Simulation summary

DFT (PBEsol) predicts that a neutral vacant niobium site (Va_{Nb}) in cubic columbium carbide (32-atom cell, Nb-rich) has a formation energy of 5.2 eV.
DFT (PBEsol) predicts that a neutral vacant silicon site (Va_{Si}) (site 1 of 2) in GeO₈Si₂Sn (space group Cmm2) (24-atom cell, from the pure elements) (remark: doubtful: the cell isn't fully relaxed) has a formation energy of 13.9 eV.